HSE06 (partly with r²SCAN force constants) + T-matrix and Boltzmann transport predicts that the Fe$_\text{i}$ defect in C (space group No. 227) (charge -2, no free-carrier scattering, 1e20 defects/cm³) (remark: the same calculation in r2SCAN missed its lab check on dopants that give free carriers; from a small supercell, whose images affect the defect strongly) has a ⟨τ$_{ph}$-def⁻¹⟩ at 4 THz (IFC perturbation only) of 0.80 ns⁻¹, a ⟨τ$_{ph}$-def⁻¹⟩ at 6 THz (IFC perturbation only) of 4.6 ns⁻¹, a ⟨τ$_{ph}$-def⁻¹⟩ at 8 THz (IFC perturbation only) of 18 ns⁻¹, a ⟨τ$_{ph}$-def⁻¹⟩ at 12 THz (IFC perturbation only) of 120 ns⁻¹, a ⟨τ$_{ph}$-def⁻¹⟩ at 16 THz (IFC perturbation only) of 260 ns⁻¹ and a ⟨τ$_{ph}$-def⁻¹⟩ at 24 THz (IFC perturbation only) of 200 ns⁻¹. PBEsol (partly with r²SCAN force constants) + T-matrix and Boltzmann transport gives the Ti$_\text{Ga}$ defect in β-Ga$_2$O$_3$ (octahedral Ga site, charge +1, no free-carrier scattering, 1e20 defects/cm³) (remark: the same calculation in r2SCAN missed its lab check on dopants that give free carriers; the defect's scattering is probably a little low; the change in the bonds probably reaches beyond the atoms calculated) a ⟨τ$_{ph}$-def⁻¹⟩ at 1.5 THz (IFC perturbation only) of 0.39 ns⁻¹, a ⟨τ$_{ph}$-def⁻¹⟩ at 2 THz (IFC perturbation only) of 2.0 ns⁻¹, a ⟨τ$_{ph}$-def⁻¹⟩ at 3 THz (IFC perturbation only) of 18 ns⁻¹, a ⟨τ$_{ph}$-def⁻¹⟩ at 4 THz (IFC perturbation only) of 39 ns⁻¹ and a ⟨τ$_{ph}$-def⁻¹⟩ at 6 THz (IFC perturbation only) of 28 ns⁻¹. r²SCAN + T-matrix and Boltzmann transport predicts that the N$_\text{i}$ defect in zincblende SiC (neutral, 1 unpaired electron, 1e20 defects/cm³) (remark: this method missed its lab check; leaves out scattering by the defect's spin or reorientation) has a ⟨τ$_{ph}$-def⁻¹⟩ at 2 THz (IFC perturbation only) of 0.29 ns⁻¹, a ⟨τ$_{ph}$-def⁻¹⟩ at 3 THz (IFC perturbation only) of 1.8 ns⁻¹, a ⟨τ$_{ph}$-def⁻¹⟩ at 4 THz (IFC perturbation only) of 8.6 ns⁻¹, a ⟨τ$_{ph}$-def⁻¹⟩ at 6 THz (IFC perturbation only) of 160 ns⁻¹, a ⟨τ$_{ph}$-def⁻¹⟩ at 8 THz (IFC perturbation only) of 110 ns⁻¹ and a ⟨τ$_{ph}$-def⁻¹⟩ at 12 THz (IFC perturbation only) of 68 ns⁻¹. HSE06 (partly with r²SCAN force constants) + T-matrix and Boltzmann transport gives the Ag$_\text{Mg}$ defect in MgO (magnesium oxide) (space group No. 225) (charge -1, no free-carrier scattering, 1e20 defects/cm³) (remark: the same calculation in r2SCAN missed its lab check on dopants that give free carriers; the defect's scattering is probably a little low) a ⟨τ$_{ph}$-def⁻¹⟩ at 2 THz (IFC perturbation only) of 0.25 ns⁻¹, a ⟨τ$_{ph}$-def⁻¹⟩ at 3 THz (IFC perturbation only) of 1.3 ns⁻¹, a ⟨τ$_{ph}$-def⁻¹⟩ at 4 THz (IFC perturbation only) of 4.9 ns⁻¹, a ⟨τ$_{ph}$-def⁻¹⟩ at 6 THz (IFC perturbation only) of 93 ns⁻¹, a ⟨τ$_{ph}$-def⁻¹⟩ at 8 THz (IFC perturbation only) of 110 ns⁻¹ and a ⟨τ$_{ph}$-def⁻¹⟩ at 12 THz (IFC perturbation only) of 170 ns⁻¹. r²SCAN + T-matrix and Boltzmann transport predicts that the B$_\text{N}$ defect in alpha-GaN (charge +4, B relaxed off the site, like an interstitial beside a vacancy, no free-carrier scattering, 1e20 defects/cm³) (remark: this method missed its lab check on dopants that give free carriers; the defect's scattering is probably a little low; rough, as a distortion around the defect is nearly unstable) has a ⟨τ$_{ph}$-def⁻¹⟩ at 1 THz (IFC perturbation only) of 0.84 ns⁻¹, a ⟨τ$_{ph}$-def⁻¹⟩ at 1.5 THz (IFC perturbation only) of 8.3 ns⁻¹, a ⟨τ$_{ph}$-def⁻¹⟩ at 2 THz (IFC perturbation only) of 160 ns⁻¹, a ⟨τ$_{ph}$-def⁻¹⟩ at 3 THz (IFC perturbation only) of 200 ns⁻¹, a ⟨τ$_{ph}$-def⁻¹⟩ at 4 THz (IFC perturbation only) of 140 ns⁻¹ and a ⟨τ$_{ph}$-def⁻¹⟩ at 6 THz (IFC perturbation only) of 180 ns⁻¹. PBEsol (partly with r²SCAN force constants) + T-matrix and Boltzmann transport predicts that the P$_\text{N}$ defect in beta-Si$_3$N$_4$ (6h N site, neutral, P relaxed off the site, 1e20 defects/cm³) (remark: the same calculation in r2SCAN missed its lab check; this method makes the pure crystal's conductivity far too high) has a ⟨τ$_{ph}$-def⁻¹⟩ at 2 THz (IFC perturbation only) of 0.49 ns⁻¹, a ⟨τ$_{ph}$-def⁻¹⟩ at 3 THz (IFC perturbation only) of 5.2 ns⁻¹, a ⟨τ$_{ph}$-def⁻¹⟩ at 4 THz (IFC perturbation only) of 10 ns⁻¹, a ⟨τ$_{ph}$-def⁻¹⟩ at 6 THz (IFC perturbation only) of 97 ns⁻¹, a ⟨τ$_{ph}$-def⁻¹⟩ at 8 THz (IFC perturbation only) of 110 ns⁻¹ and a ⟨τ$_{ph}$-def⁻¹⟩ at 12 THz (IFC perturbation only) of 94 ns⁻¹.